Calculated properties

crystal; symmetry; system; theory; remark; calculated band gap [eV]
ScNbRuIn; P4mm; -; HSE06; -; 0.0
Cu9In2Ge; P4/mmm; (110) plane strained biaxially by +2%; BEEF-vdW; -; 0.0
ZrMoWN3; Imm2; on the lattice of ZrMoCrN3; HSE06; -; 0.0
Ba2PdLi3Ga4; P-4m2; -; PBEsol; -; 0.0
Ag2CuAl3; P4/mmm; -; SCAN; -; 0.0
Ba2CdN2; I4/mmm; -; HSE06@PBE; -; 1.1
Sr2ZrAu3Sb4; P-4m2; -; r2SCAN; -; 0.0
Fe3AlInSi3; P-1; (001) plane strained biaxially by -2%; PBEsol0; doubtful; 1.3
Heusler TiRu2Al; -; -; HSE06; -; 0.0
ZrNbMo2Cr4C4; I4mm; -; MS1; -; 0.0
In6P4AsSb; P3m1; -3% biaxial strain in the (0001) plane; PBEsol; -; 0.0
Na6Si2O7; P2/c; +2% biaxial strain in the (001) plane; GW (G₀W₀@r2SCAN); -; 6.1